| Compound | Symmetry | System | Functional | Remark | Principal value of the isotropic elastic dipole tensor, P, for q = +2 and E$_F$ = E$_{VBM}$ (positive = expansive) [eV] |
|---|---|---|---|---|---|
| CaF$_2$ | Fm$\bar{3}$m | $\mathrm{Ti_{i}}$, ground-state configuration along the migration path | HSE06 | the supercell may bias an open shell's anisotropy; not checked against measurements | 8.9 |